Computed values

Within PBEsol, alpha-GeTe (R3m) is found to have a formation energy of -0.12 eV/atom. Experiment gives it a formation enthalpy of -32.64 kJ/mol (298 K).
Within PBE, TaMoN (#156) (remark: doubtful: it includes the strain energy of another functional's geometry) is found to have a formation energy of -0.44 eV/atom.